Computed values

Compound  Symmetry  Case  Theory  Remark  Result  expt.
SrLaNiRuO6  Cm, No. 8  -  r²SCAN  -  formation energy -2.32 eV atom⁻¹  -
zinc indium gallium oxide (Zn2InGaO5)  P63/mmc, No. 194  neutral O-site vacancy  r²SCAN  -  net moment change per monovacancy (ΔM_vac) 0.00 Bohr magnetons  -
potassium palladium antimonide (KPd2Sb)  Pnma, No. 62  -  r²SCAN  -  volume per atom 23.1 Å³/atom  -
Cu3ZnMn2Ge2Se8  P-4, No. 81  -  r²SCAN  -  calculated density 5.18 g/cc; energy relative to competing phases 55 meV/atom; energy of cohesion 3.45 eV atom⁻¹; total DOS at the Fermi energy 0.20 per eV per atom  -
Ba2Pt2In intermetallic  C2/c, No. 15  -  r²SCAN  -  formation energy -0.85 eV atom⁻¹  -
CdIn2GeAs4  I-42m, No. 121  (102) surface plane  r²SCAN  -  specific surface energy 0.58 J/m2  -
scandium manganese germanide (ScMnGe)  P-62m, No. 189  -  r²SCAN  -  formation energy -0.69 eV atom⁻¹  -
stannite Cu2ZnGeSe4  I-42m, No. 121  -  r²SCAN  -  calculated density 5.54 g/cc; energy relative to competing phases 8 meV/atom; energy of cohesion 3.34 eV atom⁻¹  density = 5.48 g/cm³ (stannite, pycnometry)
Na3Au2Sn intermetallic  Fmm2, No. 42  -  r²SCAN  -  calculated density 6.91 g/cc; energy relative to competing phases 26 meV/atom; energy of cohesion 2.56 eV atom⁻¹; total DOS at the Fermi energy 0.24 per eV per atom  -
CaAl(HPO4)(PO4)·2H2O  P21, No. 4  -  r²SCAN+rVV10  -  magnetic moment per atom 0.00 Bohr magnetons per atom  -
Y2Si3O3N4  P21  -  r²SCAN+rVV10  -  calculated density 4.31 g/cc; energy relative to competing phases -4 meV/atom; energy of cohesion 6.66 eV atom⁻¹  -
V2As4O15  P21, No. 4  (012) surface plane  r²SCAN  perhaps lowered by a distortion  specific surface energy 0.50 J/m2  -
strontium cobalt germanide (SrCo2Ge2)  I4/mmm, No. 139  -  r²SCAN  -  calculated density 6.50 g/cc; energy relative to competing phases -19 meV/atom; energy of cohesion 4.16 eV atom⁻¹; total DOS at the Fermi energy 0.29 per eV per atom  -
Sr16GeSi7O32  P1, No. 1  -  r²SCAN0  -  formation energy -3.26 eV atom⁻¹  -
Ca10AlTi8TaSi10O50  P-1, No. 2  -  r²SCAN+U  -  shear modulus G 75 GPa; elastic modulus 189 GPa  -
V2SiO5  Fddd  -  r²SCAN+U  -  shear modulus G 73 GPa; elastic modulus 195 GPa  -